Compound & Space group & Method & Result \\
\hline
NiBe2O3 & P42/mmc & HSEsol & computed minimum direct energy gap 3.28 eV; density 4.55 g/cm³; ΔE vs. competing phases 76 meV atom⁻¹ \\
Be3CaTeO7 & P63mc & r²SCAN & volume per atom 10 Å³ per atom \\
BaPdC2 & P41 & r2SCAN+rVV10 & G-modulus 45 GPa; modulus of elasticity 114 GPa \\
TbFe6Sn4 & R-3m & r²SCAN & density 8.64 g/cm³; ΔE vs. competing phases 154 meV atom⁻¹; Fermi-level density of states 0.38 per eV per atom \\